First-principles data

a-In–Ga–Zn–O with cation ratio In:Ga:Zn = 1:1:2, Ga atom (bonded to 4 O; 3.98 Å from the defect) at interstitial H (charge +1; as a hydroxyl; nearest metals In at 2.7 Å, In at 2.8 Å, Zn at 2.9 Å, Zn at 2.9 Å and Ga at 3.1 Å) / r2SCAN meta-GGA (remark: such values missed their lab check; a learned potential made the glass) / quadrupole coupling C_Q of ⁷¹Ga: -12.3 MHz / field-gradient asymmetry η: 0.69